Computed values

With r2SCAN+rVV10, we obtain for a BiOCl/MoSe₂ heterobilayer a binding energy of 13.8 meV/Å², a spacing of 3.41 Å and an interface dipole of -0.0403 eV.

Calculations on Fm-3m ZrN(100) on C2/m Lu2Si2O7(010), fit 2 with r2SCAN+rVV10 with HSE06 band edges (remark: this method failed a lab check: a barrier's change between two metals on one substrate) yield an electron barrier of 1.34 eV and a hole barrier of 5.39 eV.